InLa₃O₃ in C2/m; r2SCAN meta-GGA; L* value: 65; a*: 6; b* value: 3; CIELAB chroma C*: 7
NiIrZnIn in F-43m; r2SCAN meta-GGA; L* value: 79; a*: 1; b* value: 3; CIELAB chroma C*: 3
Sn₂NbTi₅ in I4/mmm; r2SCAN meta-GGA; L* value: 78; a*: 1; b* value: 3; CIELAB chroma C*: 3
Sr2Pt3Al5 in Ibam; r2SCAN meta-GGA; L* value: 79; a*: 4; b* value: 8; CIELAB chroma C*: 9
Sn₃Cu₈Mg in P3m1; r2SCAN meta-GGA; L* value: 89; a*: 1; b* value: 5; CIELAB chroma C*: 5
RhY₄Se₃ in Cmmm; r2SCAN meta-GGA; L* value: 63; a*: -9; b* value: -3; CIELAB chroma C*: 10
Mg2Ag4In3 in R-3m; r2SCAN meta-GGA; L* value: 85; a*: 0.00; b* value: -4; CIELAB chroma C*: 4
CaSc2MgZn4 in R-3m; r2SCAN meta-GGA; L* value: 77; a*: -1; b* value: 1; CIELAB chroma C*: 2
ZrAsTe in Immm; r2SCAN meta-GGA; L* value: 69; a*: 2; b* value: -2; CIELAB chroma C*: 3
Zr2CuAu in Pmma; r2SCAN meta-GGA; L* value: 80; a*: -2; b* value: -3; CIELAB chroma C*: 4
GaAu₅Mg₄ in P4/mmm; r2SCAN meta-GGA; L* value: 94; a*: -1; b* value: 0.00; CIELAB chroma C*: 1
Mo₄VTi in P4/mmm; r2SCAN meta-GGA; L* value: 82; a*: -2; b* value: 2; CIELAB chroma C*: 3
FeIr3Al2 in P4/mmm; r2SCAN meta-GGA; L* value: 74; a*: 0.00; b* value: -3; CIELAB chroma C*: 3
UIrGa5 in P4/mmm; r2SCAN meta-GGA; L* value: 76; a*: 3; b* value: 4; CIELAB chroma C*: 5
InMgCuF₆ in P4₂nm; r2SCAN meta-GGA; L* value: 22; a*: 11; b* value: 4; CIELAB chroma C*: 11
Ni₂YLa₂ in P4/mbm; r2SCAN meta-GGA; L* value: 83; a*: 1; b* value: 2; CIELAB chroma C*: 2